Computed values

When CsCl-type VRu (uniaxial strain ∥ [111]: +1.2%) is calculated with CHGNet 0.3.0 (machine-learned potential), the energy relative to the unstrained cell is 0.564 meV/atom and the uniaxial stress, positive in tension is 0.874 GPa.

When Ti2Co2In (P4/mbm) is calculated with TASK, the density of states within about 0.2 eV of the Fermi level is 0.716 states/eV per atom.